Within r²SCAN+rVV10, a free-standing (011) film of 8 cation layers cut from polar orthorhombic (Pca21) ZrO2 (polar axis c, with 1 H2O taken up on each face and 1 × (H⁺ taken off on the positive face and H⁺ added on the negative face) per 38 Å² cell) (remark: not checked against measurements) is found to have an ECN of cation layer 1 from the P+ surface of 5.6, an ECN of cation layer 2 from the P+ surface of 6.5, an ECN of cation layer 3 from the P+ surface of 6.8, an ECN of cation layer 4 from the P+ surface of 6.7, an ECN of cation layer 5 from the P+ surface of 6.7 and an ECN of cation layer 6 from the P+ surface of 6.7.
Within r²SCAN, an O atom (bonded to 3 In; 3.77 Å from the defect) at interstitial H (charge -1; as a hydroxyl; nearest metals Ga at 2.3 Å, In at 2.8 Å, In at 2.9 Å, In at 3.2 Å and In at 3.3 Å) in am-InGaZnO4 (remark: such values missed their lab check; a learned potential made the glass; it may ionize in a larger cell; metals trap two of the electrons, and in HSE06 such forms are almost never as stable as charge +1) is found to have a C_Q (e²qQ/h) of ¹⁷O of 4.91 MHz and an electric-field-gradient (EFG) asymmetry η of 0.43.
the gas-phase dissociative ionization e⁻ + SiMe2Ph → SiMe2⁺ + Ph + 2 e⁻ was studied in r²SCAN-D4//ωB97X-D3(BJ) (remark: not checked against measurements), where its E_th (thermochemical, 0 K) equals 10.77 eV.
Within r²SCAN+rVV10//rev-vdW-DF2, the (110) surface plane of cubic Al3Sc in Pm-3m, cubic (outer planes as cut: Al2/AlSc/Al2/AlSc at depths of 0.0/1.4/2.9/4.3 Å) (remark: not checked against measurements) is found to have a surface energy γ (at mid-range chemical potentials) of 1.63 J/m^2.
Within r²SCAN + T-matrix and Boltzmann transport, the point defect Ti_i in diamond (C) (with 1 × 10²⁰ cm⁻³ of charge-neutral defects) (remark: this method missed its lab check) is found to have a defect contribution to the mean phonon scattering rate at 4 THz of 1.3 ns⁻¹, a defect contribution to the mean phonon scattering rate at 6 THz of 8.9 ns⁻¹, a defect contribution to the mean phonon scattering rate at 8 THz of 66 ns⁻¹, a defect contribution to the mean phonon scattering rate at 12 THz of 200 ns⁻¹, a defect contribution to the mean phonon scattering rate at 16 THz of 230 ns⁻¹ and a defect contribution to the mean phonon scattering rate at 24 THz of 230 ns⁻¹.
gaseous ICl⁻ (doublet, anion of: iodine monochloride) was studied in ωB97X-D3(BJ), where its ZPE equals 0.012 eV and its harm. freq. equals 195 1/cm.
WOI2 adspecies on the Si termination of tetragonal WSi2(112) was studied in detailed balance with unit sticking on r²SCAN+rVV10//rev-vdW-DF2 (remark: the same calculation in rev-vdW-DF2 missed its lab check on binding energies; the surface itself rearranges; some starts fell apart, so it may be short-lived), where its log10 k_des (s⁻¹) at 200 °C equals -31.6, its log10 k_des (s⁻¹) at 300 °C equals -22.7 and its log10 k_des (s⁻¹) at 400 °C equals -16.5.
Within optB88-vdW on rev-vdW-DF2 geometries, an ordered monolayer of the carboxylic acid C9H18O2 (R-COOH → RCOO* + ½ H2, R = octyl) on bare Ru(0001) surface (remark: this kind of calculation missed its lab check) is found to have a most favourable monolayer density in terms of energy per molecule (of 3.97, 4.54 and 5.29) of 4.54 molecules/nm².